DFT results

r2SCAN gives K2AlRhSeS3 (Cm) ((1+1) SL) a volume of 21.1 Å³/atom.
r2SCAN predicts that ordered Ba0.5Sr0.5FeCoP2 (C222) ((2+2) SL) has a volume of 17.0 Å³/atom.
r2SCAN gives NaRhSe2 (R-3m) a volume of 20.4 Å³/atom.
MACE-MPA-0 (machine-learned potential) predicts that K2BiSbS2Te2 (P21/m) (2 + 2 superlattice) has a volume of 32.2 Å³/atom.